We ran LAK on r²SCAN geometries on a Ga atom (neighbours O at 1.82, 1.86 and 1.89 Å; nearest metal Zn at 2.57 Å; 4.32 Å from the defect) with the most spin in its sphere at an O vacancy holding one H (charge 0; as H on metal; the missing O was bonded to 2 In and 2 Zn; nearest metals Zn at 1.9 Å, In at 2.1 Å, In at 2.3 Å, Zn at 2.4 Å and Ga at 2.7 Å) in amorphous In-Ga-Zn-O (In:Ga:Zn = 2:1:2) (remark: not checked against measurements; a learned potential made the glass; it may ionize in a larger cell; the isotropic part lacks core polarization; this form is never the stable one in HSE06) and found that its isotropic ⁶⁹Ga hyperfine interaction A_iso is 2636 MHz, its gallium-69 principal hyperfine value of least magnitude is 2556 MHz, its principal ⁶⁹Ga HFCC (middle in magnitude) is 2558 MHz and its largest-magnitude principal value of the ⁶⁹Ga hyperfine tensor is 2795 MHz.